Crystal, Space group, Case, Method, Remark, Result
corundum-type V2O3, R-3c, "(10-11) surface, 4.0 Å film", PBEsol+DMFT, -, largest lasting moment of a d shell in the paramagnet 1.472 μB; largest instantaneous moment of a d shell 1.979 μB
hexagonal TiCrC, P-62m, "F_C defect (9-fold site), 1 in 9", PBEsol+DMFT, -, largest lasting moment of a d shell in the paramagnet 0.599 μB; largest instantaneous moment of a d shell 2.026 μB
orthorhombic Co5PdNi6, Cmmm, "(010) surface, 10.4 Å film", PBEsol+DMFT, -, largest lasting moment of a d shell in the paramagnet 1.891 μB; largest instantaneous moment of a d shell 1.967 μB
Hf2CrB6, P6/mmm, "(10-10) surface, 18.4 Å film", PBEsol+DMFT, -, largest lasting moment of a d shell in the paramagnet 1.342 μB; largest instantaneous moment of a d shell 2.305 μB
PtMn, P4/mmm, "Si substituting for Mn, 1 in 16", PBEsol+DMFT, not the ground state, largest lasting moment of a d shell in the paramagnet 3.914 μB; largest instantaneous moment of a d shell 4.019 μB
hexagonal CaNiPd3Ga6, P-6m2, -, PBEsol+DMFT, -, largest lasting moment of a d shell in the paramagnet 0.027 μB; largest instantaneous moment of a d shell 0.960 μB; mass enhancement of the quasiparticles 1.024
cubic RhIn2, Fm-3m, "(111) surface, 3.6 Å film", PBEsol+DMFT, -, largest lasting moment of a d shell in the paramagnet 0.042 μB; largest instantaneous moment of a d shell 1.104 μB; mass enhancement of the quasiparticles 1.058
monoclinic Nb2MoAl9, C2/m, "Nb_Al[0] defect (site 3 of 5), 36-atom cell", PBEsol+DMFT, -, largest lasting moment of a d shell in the paramagnet 0.322 μB; largest instantaneous moment of a d shell 1.750 μB
2H-NbS2, P63/mmc, "F substituting for S, 1 in 16", PBEsol+DMFT, -, largest lasting moment of a d shell in the paramagnet 0.208 μB; largest instantaneous moment of a d shell 1.695 μB
Mn2FeB2, P4/mbm, "(101) surface, 6.4 Å film", PBEsol+DMFT, -, largest lasting moment of a d shell in the paramagnet 3.412 μB; largest instantaneous moment of a d shell 3.603 μB
rhombohedral PtNiPb2O6, R3, "vanadium atom occupying a Pb lattice site (site 2 of 2), 1 in 6", PBEsol+DMFT, not the ground state, largest lasting moment of a d shell in the paramagnet 1.875 μB; largest instantaneous moment of a d shell 1.917 μB
tetragonal RhCo, I41/amd, "(001) surface, 12.9 Å film", PBEsol+DMFT, -, largest lasting moment of a d shell in the paramagnet 1.398 μB; largest instantaneous moment of a d shell 1.854 μB; mass enhancement of the quasiparticles 2.537
CsCl-type CoSi, Pm-3m, "W substituting for Co, 12.5% W", PBEsol+DMFT, -, largest lasting moment of a d shell in the paramagnet 0.250 μB; largest instantaneous moment of a d shell 1.330 μB
MnRhAsO, P4/nmm, "neutral Mn vacancy, 32-atom cell", PBEsol+DMFT, -, largest lasting moment of a d shell in the paramagnet 4.662 μB; largest instantaneous moment of a d shell 4.698 μB
cubic NaBa2RuO6, Fm-3m, "(110) surface, 8.7 Å film", PBEsol+DMFT, -, largest lasting moment of a d shell in the paramagnet 1.655 μB; largest instantaneous moment of a d shell 2.172 μB
tetragonal LaRhCoAs2, P4/nmm, "Ga_As defect (5-fold site), 12.5% Ga", PBEsol+DMFT, -, largest lasting moment of a d shell in the paramagnet 0.160 μB; largest instantaneous moment of a d shell 1.388 μB